Calculated properties

Rb2Sc2F4Br3Cl (#107), under biaxial strain of -3% in the (001) plane / MACE-MPA-0 (machine-learned potential) / cell volume per atom 24.6 Å³ per atom
Hf5Co (#123) / AM05 / cell volume per atom 19.2 Å³ per atom